Calculated properties

| formula | case | functional | remark | Δn$_s$ in the atomic sphere relative to the same atom without the defect |
|---|---|---|---|---|
| amorphous InGaZnO4 of low density (4.75 g/cm³) | In atom (with a share of the trapped electrons; neighbours O at 2.15, 2.15 and 2.22 Å; nearest metal Zn at 2.67 Å; 3.53 Å from the defect) at interstitial H (charge -1; as a hydroxyl; nearest metals Zn at 2.4 Å, In at 2.5 Å, Zn at 2.5 Å, Zn at 2.9 Å and Ga at 3.1 Å) | r²SCAN | a learned potential made the glass; metals trap two of the electrons, and in HSE06 such forms are almost never as stable as charge +1 | 0.23 |